First-principles data

hexagonal ZrB2 (zirconium diboride) (No. 191), beryllium diffusing by the vacancy mechanism, substitutional on the Zr site, paired with V_Zr / DFT (r2SCAN) (remark: not checked against measurements; may not be converged with the cell's size) / E_b(solute–vacancy), with E_b > 0 for attraction 0.16 eV